Simulation summary

Calculations on HfTeSe in P3m1 with PBE+D3(BJ) (remark: doubtful: the cell and its end members may not have kept one structure) yield an energy of mixing from HfSe2 and HfTe2 in the P-3m1 structure of 6.812 meV/atom.